Simulation summary

We ran r²SCAN on interstitial hydrogen in amorphous indium gallium oxide (In:Ga = 3:1) (charge +1, as a hydroxyl whose O is bonded to Ga at 2.00 Å, In at 2.14 Å, with the next O 1.89 Å from H) (remark: a learned potential made the glass; this method's wavenumbers just missed their lab check) and found that its harmonic O-H stretching frequency is 3468 cm-1, its bond length d(O-H) is 0.979 angstrom and its Bader atomic charge of H is 0.60 e.
We ran HSE06 on r²SCAN geometries on an In atom (bonded to 6 O; 3.81 Å from the defect) at interstitial H (charge -1; as H on metal; nearest metals Zn at 1.7 Å, Zn at 1.8 Å, In at 2.8 Å, Zn at 2.9 Å and Zn at 3.1 Å) in amorphous In-Zn-O with In:Zn = 1:1 (remark: such values missed their lab check, which had only other elements; a learned potential made the glass; usually not the lowest form at this charge) and found that its nuclear quadrupole interaction constant C_Q(¹¹⁵In) is 106 MHz.
When the reaction GeH3SiH3(g) → GeH2SiH3* + H* (dissociative adsorption) at two bonded surface atoms (bare Si and bare Si) on otherwise H-passivated Si(110) surface (1.25 nm² cell) is calculated with transition-state theory on r²SCAN+rVV10 (remark: this method missed its lab check on barriers), the log10 of the reaction rate per free site (s⁻¹) from the gas phase at 1 Torr and 400 °C is 2.2, the log10 of the reaction rate per free site (s⁻¹) from the gas phase at 1 Torr and 600 °C is 2.1, the log10 of the reaction rate per free site (s⁻¹) from the gas phase at 1 Torr and 800 °C is 2.0, the log10 of the reaction rate per free site (s⁻¹) from the gas phase at 1 Torr and 1000 °C is 2.0, the log10 surface reaction rate constant (s⁻¹, from the adsorbed state, 400 °C) is 9.8 and the log10 surface reaction rate constant (s⁻¹, from the adsorbed state, 600 °C) is 10.4.
When rutile-structured TiO2 ((100) film at -3% biaxial strain, space group Pnnm) is calculated with GGA-PBEsol (remark: not checked against measurements), the E(strained) − E(stress-free) is 54.9 meV per formula unit and the mean in-plane stress (positive for tension) is -9.6 GPa.
We ran r²SCAN on an O atom (bonded to 1 In and 2 Ga; 2.87 Å from the defect) at an O vacancy (charge 0; the missing O was bonded to 1 In, 1 Ga and 1 Zn; nearest metals Ga at 1.5 Å, In at 1.7 Å, Zn at 2.0 Å, Ga at 3.1 Å and Zn at 3.5 Å) in amorphous In-Ga-Zn oxide (In:Ga:Zn = 2:1:1) (remark: not checked against measurements; a learned potential made the glass; with the core hole its sign may differ) and found that its O 1s binding energy shift in the initial-state approximation, relative to the O mean in the pristine film is 0.33 eV and its change in the atom's initial-state O 1s binding energy on introducing the defect is -0.03 eV.
When an isolated system of one neutral neon atom and one neutral sodium atom (lowest electronic state found, relative to the separate atoms) is calculated with scalar-relativistic PBE0 (remark: not checked against measurements), the interaction energy ΔE_int at 0.1 Å is 8367.4 eV, the interaction energy ΔE_int at 0.125 Å is 5874.1 eV, the interaction energy ΔE_int at 0.15 Å is 4341.5 eV, the interaction energy ΔE_int at 0.2 Å is 2628.1 eV, the interaction energy ΔE_int at 0.25 Å is 1709.9 eV and the interaction energy ΔE_int at 0.3 Å is 1146.3 eV.
When a Zn atom (neighbours O at 1.86, 1.87 and 2.05 Å; nearest metal Ga at 2.89 Å; 2.34 Å from the defect) at an O vacancy (charge +1; the missing O was bonded to 1 In, 1 Ga and 2 Zn; nearest metals In at 1.7 Å, Ga at 2.0 Å, Zn at 2.3 Å, Zn at 2.6 Å and Ga at 3.5 Å) in amorphous InGaZnO4 generated with a cooling rate of 3 K/ps is calculated with LAK on r²SCAN geometries (remark: not checked against measurements; a learned potential made the glass; the isotropic part lacks core polarization; this form is never the stable one in HSE06), the contact hyperfine coupling to the Zn-67 nucleus is -5.7 MHz, the smallest-magnitude ⁶⁷Zn A-tensor principal component is -3.3 MHz, the ⁶⁷Zn HFC tensor principal value of intermediate magnitude is -6.3 MHz and the ⁶⁷Zn hyperfine coupling Azz (largest-magnitude principal value) is -7.5 MHz.
We ran transition-state theory on rev-vdW-DF2//r²SCAN+rVV10 on the reaction Ru(EtCp)2 → Ru(EtCp)* + EtCp* (Ru(EtCp)2 = bis(ethylcyclopentadienyl)ruthenium) at a full inhibitor layer of pyrrole (bound by pyrrole → C4H4N* + ½ H2; 4.0 per nm²) on bare Cu(111) (1.48 nm² cell, gas at 10 Pa) (remark: not checked against measurements; from a constrained structure, not a true saddle; the final products' energy is unknown; the inhibitors move aside, over an unknown barrier; with estimated vibrations) and found that its base-10 logarithm of the per-site net rate in s⁻¹ at 150 °C, assuming no competing reactions is -37.2, its base-10 logarithm of the per-site net rate in s⁻¹ at 250 °C, assuming no competing reactions is -30.2 and its base-10 logarithm of the per-site net rate in s⁻¹ at 350 °C, assuming no competing reactions is -25.4.
We ran GGA-PBEsol on wurtzite-structure Zn0.67Mg0.33O with 8.33% cation-site occupancy by lanthanum and 4.17% charge-compensating metal-site vacancies (stress-free, one quasi-random Zn26Mg16La4O48 cell) (remark: not checked against measurements) and found that its unit-cell edge length a is 3.282 angstrom and its c-axis lattice constant is 5.230 angstrom.
When wurtzite-structure ZnO with 2.08% cation-site occupancy by silicon and 2.08% charge-compensating metal-site vacancies (stress-free, one quasi-random Zn46SiO48 cell) is calculated with r²SCAN+rVV10, the average Born effective charge of Zn perpendicular to the c axis is 2.08 e, the average cc component of the Born effective charge tensor of Zn is 2.13 e, the average Born effective charge of Si perpendicular to the c axis is 3.17 e, the average cc component of the Born effective charge tensor of Si is 3.44 e, the average Born effective charge of O perpendicular to the c axis is -2.06 e and the average cc component of the Born effective charge tensor of O is -2.11 e.
When a single Co adatom on Mo(110) under 1.5% of biaxial compression is calculated with transition-state theory on PBEsol with r²SCAN+rVV10's prefactor (remark: not checked against measurements; functionals disagree on its spin), the k_hop per path along the easiest direction (T = 25 °C) is 1300 s⁻¹, the k_hop per path along the easiest direction (T = 100 °C) is 97000 s⁻¹, the k_hop per path along the easiest direction (T = 250 °C) is 1.3e+07 s⁻¹ and the k_hop per path along the easiest direction (T = 400 °C) is 2e+08 s⁻¹.
When gaseous Si2Cl6 (10 Pa in 100 Pa of N2) is calculated with unimolecular rate theory on PBE0-D3(BJ) (remark: the same calculation in ωB97M-V missed its lab check on main-group rates), the log10 of the total first-order rate constant for one-step unimolecular decomposition, in s⁻¹, at 100 °C is -13.4, the log10 of the total first-order rate constant for one-step unimolecular decomposition, in s⁻¹, at 200 °C is -7.7, the log10 of the total first-order rate constant for one-step unimolecular decomposition, in s⁻¹, at 300 °C is -3.9, the log10 of the total first-order rate constant for one-step unimolecular decomposition, in s⁻¹, at 400 °C is -1.3 and the thermal decomposition temperature, defined by k = 0.01 s⁻¹ for total one-step unimolecular decomposition is 370 °C.